Computed values

| Formula | Case | Theory | Shortest Al-O bond distance [Å] | Longest Al–O bond length [Å] | Substrate–adsorbate bond distance d(Al–O) [Å] |
|---|---|---|---|---|---|
| Al$_2$O$_3$(1$\bar{1}$02) (α phase, clean surface) | surface Al atom (bonded to 5 O, and to O of the adsorbate; 0.2 Å below the adsorbate-free surface's top heavy atom) beside intact adsorbed MeOH, coverage 0.82 per nm² | r2SCAN+rVV10 | 1.79 | 2.03 | 1.91 |